Relaxed structures from a DFT study of C on S's site next to P on S's site in MoS2 (P63/mmc); 2H polytype, at the measured lattice

They can include metastable forms, forms that only their symmetry keeps from distorting, and reference structures, such as a clean host or a free molecule. Many lattices were held, and may come from another functional. Learned potentials proposed many of the starting structures, and made any amorphous part.

A supercell with the defect (1 C, 24 Mo, 1 P and 46 S atoms, charge -1), relaxed in r2SCAN:
72
Lattice="0 10.9777 0 9.507 -5.4889 0 -3.169 0 -12.324" pbc="T T T"
S 3.122 -1.832 -10.818
P 6.336 -1.835 -10.777
S -1.565 0.873 -10.822
S 1.583 0.91 -10.774
S 4.726 0.942 -10.818
S 0.042 3.658 -10.817
S 3.165 3.651 -10.79
S 6.335 3.654 -10.773
S -1.562 6.43 -10.818
S 1.581 6.399 -10.773
S 4.728 6.361 -10.822
S -0.002 9.14 -10.79
Mo 6.334 -3.754 -9.298
Mo 4.673 -0.879 -9.289
Mo -1.511 4.61 -9.287
Mo 1.564 -0.93 -9.228
Mo -0.011 1.829 -9.241
Mo 3.168 1.841 -9.228
Mo 6.335 1.812 -9.245
Mo 1.598 4.559 -9.227
Mo 4.731 4.561 -9.231
Mo -0.005 7.33 -9.227
Mo 3.173 7.318 -9.24
Mo -1.569 10.051 -9.232
C 6.335 -1.839 -8.683
S 3.187 -1.834 -7.681
S -1.602 0.929 -7.685
S 1.573 0.915 -7.687
S 4.763 0.888 -7.683
S 6.336 3.642 -7.693
S -0.023 3.654 -7.68
S 3.169 3.654 -7.657
S -1.599 6.378 -7.682
S 1.591 6.404 -7.686
S 4.765 6.417 -7.685
S -0.005 9.144 -7.658
S 6.341 -3.646 -4.644
S 1.586 -0.906 -4.643
S 4.76 -0.91 -4.645
S 7.92 -0.909 -4.642
S 0 1.838 -4.642
S 3.169 1.837 -4.643
S 6.34 1.836 -4.645
S 1.585 4.582 -4.642
S 4.755 4.581 -4.643
S 7.923 4.583 -4.643
S 0.001 7.325 -4.643
S 3.172 7.327 -4.645
Mo 7.924 -4.566 -3.088
Mo 3.172 -1.822 -3.091
Mo 6.34 -1.822 -3.083
Mo 1.585 0.923 -3.088
Mo 4.755 0.921 -3.091
Mo 7.924 0.922 -3.088
Mo 0.001 3.668 -3.088
Mo 3.171 3.667 -3.088
Mo 6.34 3.666 -3.09
Mo 1.588 6.412 -3.089
Mo 4.757 6.412 -3.091
Mo 0.002 9.155 -3.09
S 6.338 -3.654 -1.533
S 1.586 -0.909 -1.536
S 4.752 -0.906 -1.534
S 7.925 -0.907 -1.53
S 0.001 1.838 -1.531
S 3.171 1.836 -1.535
S 6.338 1.837 -1.536
S 1.586 4.581 -1.532
S 4.756 4.582 -1.536
S 7.924 4.579 -1.535
S 0.002 7.326 -1.535
S 3.173 7.326 -1.536

A supercell with the defect (1 C, 24 Mo, 1 P and 46 S atoms, charge -1), relaxed in HSE06:
72
Lattice="0 10.9777 0 9.507 -5.4889 0 -3.169 0 -12.324" pbc="T T T"
S 3.12 -1.829 -10.803
P 6.335 -1.835 -10.765
S -1.568 0.87 -10.807
S 1.579 0.911 -10.757
S 4.722 0.941 -10.803
S 0.042 3.66 -10.802
S 3.164 3.651 -10.776
S 6.335 3.65 -10.757
S -1.559 6.429 -10.802
S 1.583 6.4 -10.757
S 4.73 6.358 -10.807
S -0.003 9.139 -10.776
Mo 6.334 -3.755 -9.297
Mo 4.672 -0.878 -9.288
Mo -1.51 4.611 -9.286
Mo 1.562 -0.929 -9.229
Mo -0.015 1.831 -9.242
Mo 3.166 1.842 -9.229
Mo 6.334 1.808 -9.246
Mo 1.599 4.56 -9.228
Mo 4.731 4.559 -9.233
Mo -0.004 7.331 -9.228
Mo 3.176 7.32 -9.242
Mo -1.569 10.049 -9.233
C 6.335 -1.839 -8.698
S 3.183 -1.833 -7.697
S -1.602 0.924 -7.701
S 1.569 0.917 -7.705
S 4.759 0.891 -7.698
S 6.335 3.638 -7.711
S -0.02 3.655 -7.696
S 3.169 3.654 -7.674
S -1.597 6.38 -7.697
S 1.594 6.406 -7.705
S 4.764 6.412 -7.701
S -0.006 9.143 -7.674
S 6.341 -3.647 -4.627
S 1.587 -0.906 -4.627
S 4.76 -0.909 -4.628
S 7.922 -0.909 -4.625
S 0 1.839 -4.625
S 3.17 1.838 -4.626
S 6.341 1.836 -4.628
S 1.586 4.582 -4.625
S 4.755 4.582 -4.627
S 7.924 4.583 -4.626
S 0.002 7.325 -4.626
S 3.172 7.327 -4.628
Mo 7.924 -4.566 -3.087
Mo 3.173 -1.822 -3.09
Mo 6.341 -1.822 -3.083
Mo 1.586 0.923 -3.087
Mo 4.756 0.922 -3.091
Mo 7.925 0.922 -3.088
Mo 0.002 3.668 -3.087
Mo 3.171 3.667 -3.088
Mo 6.34 3.666 -3.089
Mo 1.588 6.412 -3.088
Mo 4.757 6.412 -3.09
Mo 0.002 9.156 -3.089
S 1.586 -0.909 -1.551
S 4.753 -0.905 -1.55
S 3.172 1.837 -1.551
S 6.338 1.837 -1.552
S 4.757 4.582 -1.551
S 7.924 4.58 -1.551
S 0.003 7.327 -1.551
S 3.173 7.327 -1.552
S 6.339 -3.653 -1.549
S 7.926 -0.906 -1.546
S 0.002 1.839 -1.547
S 1.586 4.582 -1.548

A supercell with the defect (1 C, 24 Mo, 1 P and 46 S atoms, charge -1), relaxed in PBEsol:
72
Lattice="0 10.9777 0 9.507 -5.4889 0 -3.169 0 -12.324" pbc="T T T"
S 3.118 -1.835 -10.818
P 6.335 -1.838 -10.788
S -1.565 0.868 -10.822
S 1.582 0.907 -10.772
S 4.723 0.941 -10.818
S 3.163 3.647 -10.791
S 0.043 3.655 -10.817
S 6.334 3.651 -10.772
S -1.561 6.429 -10.817
S 1.579 6.395 -10.772
S 4.724 6.355 -10.822
S -0.003 9.136 -10.791
Mo 6.332 -3.763 -9.303
Mo 4.668 -0.88 -9.293
Mo -1.508 4.609 -9.29
Mo 1.561 -0.934 -9.231
Mo -0.013 1.826 -9.244
Mo 3.167 1.839 -9.23
Mo 6.333 1.808 -9.249
Mo 1.598 4.555 -9.23
Mo 4.728 4.557 -9.235
Mo -0.007 7.328 -9.23
Mo 3.172 7.314 -9.243
Mo -1.569 10.047 -9.235
C 6.334 -1.843 -8.694
S 3.182 -1.836 -7.688
S -1.602 0.922 -7.693
S 1.571 0.912 -7.694
S 4.759 0.888 -7.69
S 6.334 3.638 -7.701
S -0.021 3.652 -7.687
S 3.168 3.651 -7.662
S -1.598 6.377 -7.689
S 1.59 6.401 -7.693
S 4.763 6.409 -7.692
S -0.007 9.141 -7.662
S 6.342 -3.645 -4.634
S 1.588 -0.903 -4.637
S 4.76 -0.906 -4.636
S 7.923 -0.905 -4.633
S 0 1.842 -4.636
S 3.171 1.841 -4.637
S 6.342 1.838 -4.639
S 1.586 4.585 -4.636
S 4.756 4.585 -4.638
S 7.925 4.587 -4.636
S 0.003 7.328 -4.637
S 3.174 7.33 -4.639
Mo 7.926 -4.563 -3.083
Mo 3.173 -1.818 -3.087
Mo 6.342 -1.818 -3.078
Mo 1.586 0.927 -3.085
Mo 4.757 0.925 -3.087
Mo 7.926 0.926 -3.084
Mo 0.003 3.671 -3.084
Mo 3.172 3.67 -3.086
Mo 6.341 3.669 -3.087
Mo 1.589 6.415 -3.086
Mo 4.758 6.415 -3.087
Mo 0.003 9.159 -3.087
S 6.34 -3.651 -1.532
S 1.587 -0.905 -1.536
S 4.753 -0.902 -1.533
S 7.928 -0.903 -1.528
S 0.003 1.842 -1.53
S 3.172 1.84 -1.535
S 6.339 1.84 -1.535
S 1.587 4.585 -1.532
S 4.757 4.584 -1.536
S 7.925 4.582 -1.535
S 0.004 7.33 -1.535
S 3.173 7.329 -1.536

A supercell with the defect (1 C, 24 Mo, 1 P and 46 S atoms, charge -1), relaxed in RPBE:
72
Lattice="0 10.9777 0 9.507 -5.4889 0 -3.169 0 -12.324" pbc="T T T"
S 3.122 -1.837 -10.83
P 6.335 -1.838 -10.796
S -1.565 0.871 -10.834
S 1.583 0.906 -10.785
S 4.727 0.939 -10.831
S 3.164 3.647 -10.803
S 0.04 3.653 -10.83
S 6.334 3.653 -10.785
S -1.564 6.427 -10.83
S 1.578 6.395 -10.785
S 4.726 6.359 -10.834
S -0.003 9.136 -10.803
Mo 6.333 -3.758 -9.296
Mo 4.672 -0.882 -9.287
Mo -1.512 4.607 -9.285
Mo 1.564 -0.935 -9.228
Mo -0.012 1.825 -9.24
Mo 3.168 1.837 -9.227
Mo 6.333 1.809 -9.244
Mo 1.596 4.555 -9.226
Mo 4.729 4.559 -9.231
Mo -0.008 7.326 -9.226
Mo 3.172 7.314 -9.239
Mo -1.569 10.049 -9.231
C 6.334 -1.843 -8.661
S 3.186 -1.837 -7.667
S -1.602 0.926 -7.671
S 1.573 0.911 -7.674
S 4.762 0.885 -7.669
S 6.335 3.64 -7.68
S -0.025 3.65 -7.666
S -1.601 6.375 -7.668
S 1.589 6.4 -7.673
S 4.764 6.413 -7.671
S 3.168 3.65 -7.644
S -0.006 9.141 -7.644
S 6.342 -3.642 -4.66
S 1.587 -0.902 -4.657
S 4.762 -0.907 -4.661
S 7.921 -0.906 -4.658
S 0.001 1.842 -4.656
S 3.17 1.841 -4.656
S 6.341 1.839 -4.658
S 1.586 4.585 -4.655
S 4.756 4.584 -4.657
S 7.924 4.586 -4.656
S 0.003 7.328 -4.656
S 3.172 7.33 -4.659
Mo 7.925 -4.562 -3.089
Mo 3.174 -1.818 -3.092
Mo 6.342 -1.818 -3.085
Mo 1.586 0.927 -3.088
Mo 4.757 0.925 -3.093
Mo 7.925 0.925 -3.089
Mo 0.002 3.672 -3.089
Mo 3.172 3.67 -3.088
Mo 6.341 3.669 -3.091
Mo 1.589 6.415 -3.089
Mo 4.758 6.416 -3.093
Mo 0.003 9.159 -3.09
S 6.339 -3.65 -1.522
S 1.587 -0.906 -1.523
S 4.754 -0.902 -1.523
S 7.927 -0.904 -1.517
S 0.002 1.843 -1.518
S 3.173 1.839 -1.523
S 6.339 1.84 -1.524
S 1.586 4.584 -1.519
S 4.757 4.586 -1.524
S 7.925 4.583 -1.523
S 0.003 7.33 -1.523
S 3.174 7.33 -1.525
